Computed values

Within rev-vdW-DF2, Si adsorbed on Rh(111) (silicon coverage of 1.8 nm⁻², most stable position) (remark: this method missed its lab check on pure metals) is found to have an adsorption energy (Si taken from solid Si, negative if exothermic) of -1.27 eV. GaMe3 adsorbed on bare Si(100), with buckled dimers (p(2×2)) (coverage 0.85 per nm², reacted: split into GaC2H6 (on Si) and CH3 (on Si), 1 Ga-C bond opened) was studied in rev-vdW-DF2//r2SCAN+rVV10 (remark: the same calculation in r2SCAN+rVV10 missed its lab check; other products may be lower), where its reactive adsorption energy from the gas (negative if exothermic) equals -2.67 eV. Within ωB97M-V//ωB97X-D3(BJ), gaseous VOF⁺ (cation of: fluorooxovanadium) is found to have a ground-state spin multiplicity of 2. Within r2SCAN+rVV10, the etch step *IrCl3 + *Cl → IrCl4(g) (the Ir is an adatom, and takes Cl from the terrace) on Ir(111) with 3.9 Cl per nm² on its terrace (1.02 nm² cell) is found to have a Bader charge of the reacting Cl atom at the transition state of -0.36 e. the gas-phase reaction WCl3(NMe2)3 → WCl3(NMe2)2 + NMe2 was studied in PBE0-D3(BJ) (remark: not checked against measurements), where its bond dissociation enthalpy at 298 K equals 186.9 kJ/mol and its reaction entropy at 298 K and 1 bar equals 208 J/(mol K). Within RPBE on rescaled r2SCAN geometries (VASP), Cu on Sc's site at the antiphase boundary on (111) in Al3Sc (space group Pm-3m) (with a shift of 1/2[1-10]) (remark: not checked against measurements; the reference site may not be converged; a lower structure may be missing) is found to have a segregation energy (on the site nearest the fault plane, negative if bound) of -0.565 eV. Within HSE06 ΔSCF on r2SCAN+rVV10 geometries, a Ga atom (in C6H19GaN3; bonded to 3 N, and to O of the surface) of reacted Ga(NMe2)3 (turned into C6H19GaN3 (with H from the slab, on O)) on hydroxylated α-cristobalite SiO2(101) (single silanols, 4.9 OH/nm²) (coverage = 0.61/nm2) (remark: its lab check passed, but had no case like this; its calibration, in a metal, may not carry over; other products may be lower) is found to have a core-level Ga 2p3/2 binding energy (from the vacuum level of the adsorbate-free surface, calibrated to one measured line) of 1123.25 eV. Within r2SCAN + a Boltzmann size-effect model, CaNi2P2 (space group I4/mmm, no. 139) (single-crystalline, specularity parameter p = 0, average over crystal orientations) (remark: not checked against measurements; its bulk resistivity comes from a calculation that missed its lab check) is found to have a square-wire resistivity at 295 K (5 nm wide) of 40.7 μΩ cm, a square-wire resistivity at 295 K (10 nm wide) of 28.0 μΩ cm, a square-wire resistivity at 295 K (20 nm wide) of 21.4 μΩ cm and a square-wire resistivity at 295 K (50 nm wide) of 17.4 μΩ cm. oxygen vacancy with incorporated nitrogen near the interface between amorphous HfO2 and the amorphous InGa3Zn2O8 beneath it (2.0 Å deep in a-HfO2, measured from interface 1) was studied in HSE06 (remark: one site in one model; not checked against measurements), where its binding energy (positive if bound) relative to a free N atom (charge 0 before and after) equals 5.17 eV. Within TASK, N on O's site with added H near the interface of amorphous SiO2 on amorphous InGaZnO4 (model 2) (1.5 Å into the amorphous InGaZnO4 from interface 1) (remark: one site in one model; a metastable level in HSE06; the passivant doesn't stay bonded at the defect; includes a wider rearrangement of the stack; an unsure charge correction; its depth differs with its charge; the same calculation in HSE06 missed its lab check) is found to have a transition level above valence band of amorphous InGaZnO4 (+3/+2) of 1.28 eV. Within ωB97X-D3(BJ), gaseous Co(tBu-dad) (name: (1,4-di-tert-butyl-1,4-diazabutadiene)cobalt) (remark: a ground state's spin is unsure) is found to have a Co-N distance (center to ligand) of 1.967 Å and a N-Co-N angle of 88 degrees. Within HSE06, the point defect F(i) in ferroelectric orthorhombic hafnium(IV) oxide (in the lowest-energy configuration along its migration path) (remark: not checked against measurements) is found to have a relaxation volume (charge -1, Fermi level at the valence band top) of 6.4 Å³ and a relaxation volume (charge -1, Fermi level at the conduction band bottom) of 5.0 Å³. a bilayer of WSSe (S-W-Se from the bottom) on WSe2 with its upper layer shifted 7/12 of the cell's long diagonal from AbA AbA stacking (sites lettered from the bottom, anions in capitals, strained to a common lattice, AbA BcB is at 1/3) was studied in r2SCAN+rVV10 (remark: not checked against measurements), where its energy relative to AbA BcB stacking equals 13.04 meV per unit cell, its interlayer spacing between the facing atomic planes equals 3.258 Å and its electrostatic potential step (vacuum above minus below) equals 680.6 mV. Within LAK on r2SCAN geometries, an O atom (bonded to 3 In; 3.81 Å from the defect) at interstitial H (charge -1; as H on metal; nearest metals In at 1.8 Å, Zn at 1.9 Å, In at 2.7 Å, Zn at 2.8 Å and Zn at 3.6 Å) in amorphous In-Ga-Zn-O (In:Ga:Zn = 5:1:3) (remark: such values missed their lab check; a learned potential made the glass; usually not the lowest form at this charge) is found to have a quadrupole coupling C_Q of ¹⁷O of 4.54 MHz. gaseous InH(OH) (name: hydrido(hydroxo)indium) was studied in ωB97X-D3(BJ), where its Hirshfeld charge on the In atom equals 0.43 e, its Hirshfeld charge on the lone H on the central In equals -0.12 e, its Hirshfeld charge on the hydroxo ligand equals -0.31 e, its Hirshfeld spin population on the In atom equals 0.70, its Hirshfeld spin population on the lone H on the central In equals 0.18 and its Hirshfeld spin population on the hydroxo ligand equals 0.12. (cyclopentadienyl)tris(dimethylamido)hafnium adsorbed on a full inhibitor layer of trimethoxy(propyl)silane (bound by Si(nPr)(OMe)3 → SiC6H15O3* + ½ H2; 1.9 per nm²), less one molecule per cell, on bare ruthenium(0001) (slab cell with a surface area of 1.57 nm²) was studied in rev-vdW-DF2//r2SCAN+rVV10 (remark: not checked against measurements), where its molecular adsorption energy (negative if bound) equals -1.70 eV.